{"formula": "simple cubic P", "xc": "r2SCAN, harmonic", "lowest phonon among the waves that double the cell (negative if imaginary) by r2SCAN [cm⁻¹]": -266, "most imaginary phonon (negative, or 0 if there is none) by r2SCAN [cm⁻¹]": -266, "top of the phonon spectrum by r2SCAN [cm⁻¹]": 369}